Computed values

| crystal | space group | case | theory | remark | result |
|---|---|---|---|---|---|
| Si-N bond breaking by H2O in the water-solvated Si(NH₂)₃-NHCH₃ cluster model of SiCN | - | associative reaction in pure water with 3 more waters included explicitly | ωB97M-V/C-PCM//B3LYP-D4 | this method missed its lab check; the change with temperature is unreliable; ωB97M-V's Si-N barriers are far below those from measured etch rates | log10 of the per-bond transition state theory rate in s⁻¹ at 80 °C in pure H2O 0.8; log10 of the per-bond transition state theory rate in s⁻¹ at 160 °C in pure H2O 1.5 |
| gaseous BiMe | - | name: methylbismuth | ωB97X-D3(BJ) | - | net atomic charge of bismuth in the Hirshfeld scheme 0.12 e; methyl ligand charge (Hirshfeld) -0.12 e; Bi Hirshfeld spin population 1.91; Hirshfeld spin population of the methyl group 0.10 |
| gaseous [MoH5]2 | - | - | PBE0-D3(BJ) | - | smallest Mo-H interatomic distance, central atom to ligand 1.676 Å; max. Mo-H bond length (central atom to ligand) 2.155 Å; intrinsic atomic orbital partial charge on the central molybdenum 0.61 e; q_Bader(Mo), central atom 1.31 e; central atom–central atom distance 2.362 Å |
| reaction CH₃C(CH)CC(CH₂)CH₃* + O* → CH₃C(CH)CC(CH)CH₃* + OH* on the Ru(10-11) surface | - | - | r2SCAN+rVV10//rev-vdW-DF2 | not checked against measurements | reaction energy relative to isolated adsorbed species, without coadsorbate interactions 0.12 eV |
| NH₂(ads) on clean Al(111) | - | intact molecule, surface coverage 0.91 nm^-2 | RPA@PBEsol//r2SCAN+rVV10 | not checked against measurements | E_ads (negative for stable adsorption) -3.03 eV |
| fluorinated monoclinic HfO2(-111), with 18.3 F per nm² | - | C atom (bonded to 3 H and Si; one of 3 alike) of intact adsorbed SiMe3(NMe2), coverage 0.76 per nm² | HSE06 ΔSCF on r2SCAN+rVV10 geometries | not checked against measurements; the surface is metastable, as it has a lower form; a bond of the surface opens | C 1s CLS (reference: C bonded to 3 H and 1 Si in gaseous TMSDMA) 1.65 eV |
| Mo | Im-3m | Nᵢ center, p(N₂) = 1 bar, compound formation neglected | PBEsol on rescaled r2SCAN geometries | the same calculation in r2SCAN missed its lab check on heats of solution | log10 of the equilibrium concentration of dissolved N in atoms per host atom at 100 °C -7.9; log10 of the equilibrium concentration of dissolved N in atoms per host atom at 400 °C -6.1; log10 of the equilibrium concentration of dissolved N in atoms per host atom at 800 °C -5.2 |
| hydroxylated (-111) surface of monoclinic ZrO₂, with 4.5 bridging OH groups per nm² | - | reaction HfI4 → HfI3* + I*, slab cell with a surface area of 1.33 nm² | r2SCAN+rVV10 | - | r(Hf–O) for the bond formed, product structure 2.04 Å; r(I–Zr) for the bond formed, product structure 2.95 Å |
| Si(100)-(2×1):H with H–Si–Si–H dimers | - | surface Si atom (bonded to H and 2 Si, and to S of the adsorbate; 0.1 Å above the adsorbate-free surface's top heavy atom) beside reacted SO2 (inserted into a surface Si-Si bond), coverage 0.85 × 10¹⁴ cm⁻² | HSE06 ΔSCF on r2SCAN+rVV10 geometries | its lab check passed, but had no case like this; other products may be lower | BE(Si 2p3/2) relative to E_vac of the surface prior to adsorption (single-line experimental calibration) 104.36 eV; Si 2p3/2 binding energy shift relative to the substrate peak 0.45 eV |
| vapor-phase conversion of PtCl₂(CO)₂ into PtH(CH₃)Cl₂(CO)₂ via CH₄ oxidative addition | - | - | PW6B95-D3(BJ)//ωB97X-D3(BJ) | the same calculation in ωB97M-V missed its lab check on transition metals' reaction enthalpies | ΔrH(298 K) 154.9 kJ/mol |
| amorphous SiO2 with 4.1 OH per nm² | - | reaction O-[C5H15N2Si]* + Ru(EtCp)2 → O-Ru(EtCp)* + [C5H15N2Si]EtCp (Ru(EtCp)2 = bis(ethylcyclopentadienyl)ruthenium) at a full inhibitor layer of tris(dimethylamino)(methyl)silane (bound by SiMe(NMe2)3 + H* → SiC5H15N2* + C2H7N; 1.4 per nm²), less one molecule per cell,, 1.45 nm² cell | rev-vdW-DF2//r2SCAN+rVV10 | not checked against measurements; from a constrained structure, not a true saddle; one patch of a glass that a learned potential made; the slab has a lower form | transition-state energy relative to the separated reactants 4.05 eV; activation barrier from the adsorbed state 5.11 eV |
| gas-phase dissociative ionization e⁻ + SnH3(tBu) → SnH3⁺ + tBu + 2 e⁻ | - | - | ωB97M-V//ωB97X-D3(BJ) | not checked against measurements | thermodynamic energy threshold E_thr at 0 K 10.05 eV |
| an interstitial N2 molecule in amorphous Ga-Zn oxide (Ga:Zn = 1:5) | - | Fermi level at the conduction band minimum, against N2 gas | r²SCAN | a learned potential made the glass; not checked against measurements; without dispersion | standard deviation of the defect formation energy over void-adjacent sites (q = 0) 0.40 eV |
| bromellite (BeO) | - | S(O) center, uncharged defects, concentration 1×10^20 cm^-3 | r2SCAN + T-matrix and Boltzmann transport | this method missed its lab check | phonon thermal conductivity normal to the c-axis at 300 K 209 W/(m K); phonon thermal conductivity parallel to the c-axis at T = 300 K 220 W/(m K) |
| substitutional hafnium on an tantalum site in a-TaN | - | average over sites | RPBE on r2SCAN geometries | not checked against measurements; a learned potential made the glass | ΔE_sub, reference: bulk Hf, bulk Ta -0.90 eV |
| disordered RuO₂ on Ru(0001) with an OH density of 3.8 nm⁻² (ruthenium native-oxide model) | - | reaction HfCl4 → HfCl3* + Cl*, slab cell with a surface area of 1.57 nm² | rev-vdW-DF2//r2SCAN+rVV10 | r2SCAN+rVV10 missed its lab check on barriers; from a constrained structure, not a true saddle; its electronic state is in doubt; one patch of a glass that a learned potential made | transition-state energy relative to the separated reactants -1.65 eV |
| amorphous Ga-Zn mixed oxide with a molar Ga-to-Zn ratio of 1:2 | - | O atom (bonded to 1 Ga and 3 Zn at 1.87 to 2.01 Å), sample 2, generated by quenching, no defect introduced | r2SCAN with semicore states | such values missed their lab check; a learned potential made the glass | C_Q (e²qQ/h) of ¹⁷O 1.32 MHz |
| polar o-HfO₂ co-doped on the cation sublattice with Sc (12.5%) and Ta (12.5%) | - | zero external stress, single Hf₂₄Sc₄Ta₄O₆₄ SQS cell, concerted ferroelectric switching via tetragonal geometry | LDA | the same calculation in r2SCAN+rVV10 missed its lab check; the tetragonal structure is distorted; real films switch at far lower fields | intrinsic Ec from the steepest slope of the path (forward) 19.6 MV/cm; theoretical intrinsic coercivity from the steepest slope of the polarization-reversal path, backward 20.2 MV/cm |
| Ir(CH₂CCH₂)(CO)₃* dissociation into Ir(CO)₃* and CH₂CCH₂* on Ir(111) | - | - | RPBE//rev-vdW-DF2 | this method puts whole depositions too far uphill | reaction energy relative to isolated adsorbed species, without coadsorbate interactions -0.48 eV |
| F⁻ formation from gaseous AsFBr by electron-induced ion-pair dissociation, leaving AsBr⁺ | - | - | CCSD(T)//ωB97X-D3(BJ) | not checked against measurements | thermodynamic energy threshold E_thr at 0 K 9.68 eV |
| wurtzite GaN alloyed with Ca and Nb at 4.17% and 2.08% of the cation sites, respectively | - | fully relaxed, single Ga₄₅Ca₂NbN₄₈ SQS | r²SCAN | not checked against measurements | vL along c at constant D 7.79 km/s |
| 4H-SiC | - | Va(Si)–O(C) center, 4H polytype, charge 0, spin 1, on the hexagonal site of C and the quasi-cubic site of Si, about Cs symmetry, nucleus: Si with 4 C at 1.82 to 1.92 Å, 3.67 Å from the atom with the most spin | DD-PBE0 on HSE06 geometries | the isotropic part lacks core polarization | isotropic part of the ²⁹Si hyperfine tensor 9.78 MHz; A_dip(²⁹Si) (A∥ = A_iso + 2A_dip) 0.05 MHz |
| the aqueous cleavage of the In-N bond of In(OH)2(H2O)-NHIn(OH)2(H2O) (a cluster model of InN) by OH⁻ | - | 3 further explicit waters, etchant at 1 mol/L, hydrolysis | ωB97M-V/SMD//B3LYP-D4 | this method missed its lab check; the change with temperature is unreliable; the metal has fewer neighbors than in many solids, so may react far more easily than its film; the metal may hold too few waters; ωB97M-V's barriers on metals are below measured ones; forms with a further bridge, which can be much lower, were left out | Gibbs free energy barrier at 80 °C (largest rise from the reactants or any preceding minimum) 57.1 kJ/mol; log10 k (Eyring, per bond, k in s⁻¹, 80 °C, 1 M etchant) 4.4 |
| gaseous InH2Me | - | name: dihydrido(methyl)indium | ωB97X-D3(BJ) | - | r(In-H) (center to ligand) 1.726 Å; R_In–C 2.146 Å; minimum C-In-H angle 120 °; largest C–In–H bond angle 121 °; H–In–H interatomic angle 119 ° |
| InGaZnO₄ (amorphous, quench rate = 270 K/ps) | - | O atom (bonded to 1 In and 2 Ga; 1.66 Å from the defect) at interstitial H (charge +1; as a hydroxyl; nearest metals Zn at 2.3 Å, Zn at 2.4 Å, Ga at 2.5 Å, Ga at 2.8 Å and In at 3.2 Å) | r²SCAN | such values missed their lab check; a learned potential made the glass | C_Q (e²qQ/h) of ¹⁷O 5.12 MHz; η (EFG) 0.30 |
| 4-layer-thick MoSe₂ film with an AbA/CaC/AbA/BaB layer sequence | - | stacking written from the bottom layer up, anion sites capitalized | r2SCAN+rVV10 | not checked against measurements | vacuum-aligned VBM at Γ (upper-side vacuum) -5.266 eV; layer 1 character of the valence-band maximum (bottom layer = 1) 8 %; layer 2 character of the valence-band maximum (bottom layer = 1) 35 %; layer 3 character of the valence-band maximum (bottom layer = 1) 44 %; layer 4 character of the valence-band maximum (bottom layer = 1) 12 %; conduction band minimum at 0.56 of the way along Γ–K relative to the top vacuum level -4.136 eV |
| B-O hydrolysis step in the dissolution of borosilicate glass by liquid water (cluster model B(OH)₂-OSi(OH)₃) | - | associative reaction in pure water with 3 more waters included explicitly | ωB97M-V/SMD//B3LYP-D4 | this method missed its lab check; the change with temperature is unreliable | Gibbs free energy barrier at 80 °C (largest rise from the reactants or any preceding minimum) 65.9 kJ/mol; log10 of the per-bond transition state theory rate in s⁻¹ at 80 °C in pure H2O 3.1; Gibbs free energy barrier at 160 °C (largest rise from the reactants or any preceding minimum) 81.1 kJ/mol; log10 of the per-bond transition state theory rate in s⁻¹ at 160 °C in pure H2O 3.2 |
| electron-induced heterolysis Ti(OH)₄ → Ti(OH)₃⁺ + OH⁻ in the gas phase | - | - | r2SCAN-D4//ωB97X-D3(BJ) | not checked against measurements | thermodynamic energy threshold E_thr at 0 K 10.18 eV |
| amorphous In-Ga-Zn-O (In:Ga:Zn = 1:3:2) | - | Zn atom (bonded to 3 O at 1.88 to 1.92 Å), sample 3, generated by quenching, no defect introduced | HSE06 on r2SCAN geometries | such values missed their lab check; a learned potential made the glass | ⁶⁷Zn C_Q 52.5 MHz |
| clean Cu₂O(111) surface | - | ordered monolayer of the phosphonic acid C7H9O3P (R-PO(OH)2 → RPO3H* + H*, R = benzyl, H* on a surface anion), coverage 3.23 molecules nm⁻², 1 per surface cell | rev-vdW-DF2 | this kind of calculation missed its lab check; such tilts were far too large; a non-stoichiometric surface may be more stable; includes a rearrangement of the surface | θ_tilt of the chains (vs surface normal) 26 ° |
| gas-phase ligand exchange NbH3Cp2 + SiH3N(CH3)2 → NbH2(N(CH3)2)Cp2 + SiH4 | - | - | ωB97X-D3(BJ) | - | entropy change from separated reactants to the transition state on the singlet potential energy surface at 298 K and 1 bar -212.4 J/(mol K); ΔE_ZPE (singlet TS minus separated reactants) 12.2 kJ/mol |
| Zr₃Al₃C₅ | P6₃/mmc | structure optimized with r2SCAN | HSE06 | - | Sharvin conductance per unit area through the (0001) plane 0.0321 ×10¹⁵ S/m²; Sharvin conductance per unit area through the (10-10) plane 0.283 ×10¹⁵ S/m²; Sharvin conductance per unit area through the (11-20) plane 0.284 ×10¹⁵ S/m²; Sharvin conductance per unit area through the (10-11) plane 0.281 ×10¹⁵ S/m² |